Computed values

non-crystalline SiO₂ with 4.1 surface OH groups per square nanometer, reaction Mo(MeCp)(CO)2(NO) → Mo(MeCp)(CO)(NO)* + CO (Mo(MeCp)(CO)2(NO) = dicarbonyl(methylcyclopentadienyl)(nitrosyl)molybdenum) at a full inhibitor layer of acetic acid (bound by AcOH + OH* → C2H3O2* + H2O; 3.4 per nm²), 1.45 nm² cell by r2SCAN+rVV10 (remark: not checked against measurements; an unconfirmed saddle; one patch of a glass that a learned potential made; the slab has a lower form) → ΔE‡ relative to the separated reactants 1.30 eV, barrier height measured from the adsorbed state 2.04 eV, ΔETS = ETS(with inhibitor) − ETS(without inhibitor), best site on each surface 0.50 eV
bare (111) face of copper, reaction Ru(EtCp)2 → C14H17Ru* + H* (by C-H scission; Ru(EtCp)2 = bis(ethylcyclopentadienyl)ruthenium) at a full inhibitor layer of butyltrihydroxysilane (bound by Si(nBu)(OH)3 → SiC4H11O3* + ½ H2; 5.4 per nm²), less one molecule per cell,, 1.48 nm² cell, gas at 10 Pa by transition-state theory on optB88-vdW//r2SCAN+rVV10 (remark: not checked against measurements; a higher saddle may lie on the way; an unconfirmed saddle; the inhibitors move aside, over an unknown barrier; the reference layer relaxed to a lower form; with estimated vibrations) → Arrhenius activation energy for reaction from the adsorbed state (250 °C) 2.87 eV, common logarithm of the forward reaction rate coefficient (per second, from the adsorbed state) at 250 °C -13.8, log kb (base 10, backward reaction, s⁻¹) at 250 °C 11.4, log10 of the reactive sticking coefficient at 250 °C -25.7
OH-terminated a-MoO₃ (4.1 OH/nm²) as a model for molybdenum native oxide, reaction O-H* + HfCl4 → O-HfCl3* + HCl at a full inhibitor layer of ethanol (bound by EtOH + OH* → C2H5O* + H2O; 3.4 per nm²), 1.46 nm² cell, gas at 10 Pa by transition-state theory on ωB97M-V//r2SCAN+rVV10 (remark: not checked against measurements; a structure isn't fully relaxed; from a constrained structure, not a true saddle; its electronic state is in doubt; one patch of a glass that a learned potential made; the separated products may be too high; with estimated vibrations) → lg(r_net / s⁻¹) per site, competing pathways excluded, T = 150 °C -1.7, lg(r_net / s⁻¹) per site, competing pathways excluded, T = 250 °C 1.6, lg(r_net / s⁻¹) per site, competing pathways excluded, T = 350 °C 2.3
bare TiN(100) surface, reaction Mo(CO)6 → Mo(CO)5* + CO* at a full inhibitor layer of 3-hexyne (bound by hexyne → C6H9* + ½ H2; 2.8 per nm²), 1.78 nm² cell, gas at 10 Pa by transition-state theory on optB88-vdW//r2SCAN+rVV10 (remark: not checked against measurements; from a constrained structure, not a true saddle; its electronic state is in doubt; with estimated vibrations) → Arrhenius activation energy for reaction from the adsorbed state (250 °C) 1.22 eV, common logarithm of the forward reaction rate coefficient (per second, from the adsorbed state) at 250 °C -1.1, log kb (base 10, backward reaction, s⁻¹) at 250 °C 8.0, log₁₀ of the forward reaction rate per surface site (s⁻¹) at 250 °C, back reaction ignored -8.4
bare (110) face of tungsten, tetrakis(dimethylamido)hafnium adsorbed on a full inhibitor layer of FC6H4NH2 (bound by FC6H4NH2 → C6H5NF* + ½ H2; 2.7 per nm²), 1.48 nm² cell by r2SCAN+rVV10 (remark: not checked against measurements) → E_ads of the molecule (negative = bound) -1.02 eV
bare Ru(0001), reaction Ta(NMe2)5 → Ta(NMe2)4* + NMe2* (Ta(NMe2)5 = pentakis(dimethylamido)tantalum) at a full inhibitor layer of bis(dimethylamino)dimethylsilane (bound by SiMe2(NMe2)2 → SiC6H17N2* + ½ H2; 1.9 per nm²), less one molecule per cell,, 1.57 nm² cell, gas at 10 Pa by transition-state theory on r2SCAN+rVV10 (remark: not checked against measurements; from a constrained structure, not a true saddle; the inhibitors move aside, over an unknown barrier; the top may be a constrained point on the way into the layer; with estimated vibrations) → lg(r_net / s⁻¹) per site, competing pathways excluded, T = 150 °C -9.3, lg(r_net / s⁻¹) per site, competing pathways excluded, T = 250 °C -8.8, lg(r_net / s⁻¹) per site, competing pathways excluded, T = 350 °C -8.6
Si(110):H with one Si–H bond per top-layer atom, reaction Ge2H6 → GeH2(GeH3)* + H* (opening one of the surface's Si-Si bonds), 1.25 nm² cell, gas at 10 Pa by transition-state theory on ωB97M-V//r2SCAN+rVV10 (remark: r2SCAN+rVV10 missed its lab check on sticking probabilities; a higher saddle may lie on the way; other bonds change too; the product can fall back, so it assumes a further step that takes 1 s) → lg(r_net / s⁻¹) per site, competing pathways excluded, T = 150 °C -28.1, lg(r_net / s⁻¹) per site, competing pathways excluded, T = 250 °C -22.6, lg(r_net / s⁻¹) per site, competing pathways excluded, T = 350 °C -18.9, lg(r_net / s⁻¹) per site, competing pathways excluded, T = 450 °C -16.5
non-crystalline HfO₂ with 6.7 surface OH groups per square nanometer, reaction O-[C3H9Si]* + ZnEt2 → O-ZnEt* + [C3H9Si]Et (ZnEt2 = diethylzinc) at a full inhibitor layer of (dimethylamino)trimethylsilane (bound by SiMe3(NMe2) + H* → SiC3H9* + C2H7N; 2.5 per nm²), less one molecule per cell,, 1.19 nm² cell, gas at 10 Pa by transition-state theory on ωB97M-V//r2SCAN+rVV10 (remark: not checked against measurements; one patch of a glass that a learned potential made; with estimated vibrations) → lg(r_net / s⁻¹) per site, competing pathways excluded, T = 150 °C -13.9, lg(r_net / s⁻¹) per site, competing pathways excluded, T = 250 °C -11.4, lg(r_net / s⁻¹) per site, competing pathways excluded, T = 350 °C -9.7
W native oxide, modeled as a-WO₃ with 4.1 OH/nm², tricarbonyl(trimethylenemethane)ruthenium adsorbed on a full inhibitor layer of 3-hexyne (bound by hexyne + H* → C6H11*; 2.7 per nm²), less one molecule per cell,, 1.46 nm² cell, gas at 10 Pa by transition-state theory on rev-vdW-DF2//r2SCAN+rVV10 (remark: not checked against measurements; one patch of a glass that a learned potential made; with estimated vibrations) → log10 of the equilibrium fractional coverage by the intact molecule at 250 °C, ignoring reactions -8.8
amorphous TiO2 with 4.1 OH per nm², tetrakis(dimethylamido)titanium adsorbed on a full inhibitor layer of acetylacetone (enol) (bound by Hacac + OH* → C5H7O2* + H2O; 2.0 per nm²), 1.46 nm² cell by HSE06-D3(BJ)//r2SCAN+rVV10 (remark: not checked against measurements; one patch of a glass that a learned potential made) → E_ads of the molecule (negative = bound) -1.20 eV
non-crystalline Si₃N₄ with 4.3 surface NH₂ and 4.3 surface NH per square nanometer, tricarbonyl(trimethylenemethane)ruthenium adsorbed on a full inhibitor layer of 1,2-ethanedithiol (bound by ethanedithiol + NH2* → C2H5S2* + NH3; 3.4 per nm²), 1.16 nm² cell by transition-state theory on optB88-vdW//r2SCAN+rVV10 (remark: not checked against measurements; one patch of a glass that a learned potential made; the reference layer relaxed to a lower form; the slab has a lower form; with estimated vibrations) → log10 of the molecular desorption rate constant in s⁻¹ at 150 °C 10.8, log10 of the molecular desorption rate constant in s⁻¹ at 250 °C 12.1, log10 of the molecular desorption rate constant in s⁻¹ at 350 °C 13.0
non-crystalline InGaZnO₄ with 6.9 surface OH groups per square nanometer, reaction O-H* + Ru(tmm)(CO)3 → O-Ru(CO)3(tmm·H)* (Ru(tmm)(CO)3 = tricarbonyl(trimethylenemethane)ruthenium) at a full inhibitor layer of aniline (bound by aniline + OH* → C6H6N* + H2O; 4.3 per nm²), less one molecule per cell,, 1.16 nm² cell, gas at 10 Pa by transition-state theory on r2SCAN+rVV10 (remark: not checked against measurements; one patch of a glass that a learned potential made; the slab has a lower form; with estimated vibrations) → Arrhenius activation energy for reaction from the adsorbed state (250 °C) 2.06 eV, log10 of the attempt frequency for reaction from the adsorbed state in s⁻¹ at 250 °C 12.9, common logarithm of the forward reaction rate coefficient (per second, from the adsorbed state) at 250 °C -7.0, log₁₀ of the forward reaction rate per surface site (s⁻¹) at 250 °C, back reaction ignored -14.7
hydroxylated monoclinic ZrO2(-111), with 4.5 bridging OH per nm², reaction [C2H5O]* + MoCl5 → Cl* + [C2H5O]MoCl4 at a full inhibitor layer of ethanol (bound by EtOH + OH* → C2H5O* + H2O; 4.5 per nm²), less one molecule per cell,, 1.33 nm² cell by HSE06-D3(BJ)//r2SCAN+rVV10 (remark: not checked against measurements; in the adsorbed product the ligand only bridges to the surface) → reaction energy to the adsorbed products, relative to the separated reactants -2.45 eV
Ge(100)-(2×1) with H-Ge-Ge-H surface dimers (one H per dimer atom), SiCl4 adsorbed, 1.28 nm² cell, gas at 10 Pa by transition-state theory on rev-vdW-DF2//r2SCAN+rVV10 (remark: not checked against measurements) → log10 of the equilibrium fractional coverage by the intact molecule at 250 °C, ignoring reactions -9.7
native oxide of Co metal (wurtzite CoO(0001) model, 5.7 bridging OH groups per nm²), reaction Ru(tmm)(CO)3 → Ru(tmm)(CO)2* + CO (Ru(tmm)(CO)3 = tricarbonyl(trimethylenemethane)ruthenium) at a full inhibitor layer of (dimethylamino)trimethylsilane (bound by SiMe3(NMe2) + H* → SiC3H9* + C2H7N; 2.8 per nm²), 1.40 nm² cell, gas at 10 Pa by transition-state theory on rev-vdW-DF2//r2SCAN+rVV10 (remark: not checked against measurements; from a constrained structure, not a true saddle; this method nearly closes the oxide's gap; with estimated vibrations) → common logarithm of the forward reaction rate coefficient (per second, from the adsorbed state) at 250 °C -21.3
bare (111) face of platinum, reaction Ru(tmm)(CO)3 → Ru(tmm)(CO)2* + CO* (Ru(tmm)(CO)3 = tricarbonyl(trimethylenemethane)ruthenium) at a full inhibitor layer of acetic acid (bound by AcOH → C2H3O2* + ½ H2; 7.2 per nm²), 1.67 nm² cell, gas at 10 Pa by transition-state theory on rev-vdW-DF2//r2SCAN+rVV10 (remark: not checked against measurements; from a constrained structure, not a true saddle; the inhibitors move aside, over an unknown barrier; with estimated vibrations) → common logarithm of the forward reaction rate coefficient (per second, from the adsorbed state) at 250 °C -26.5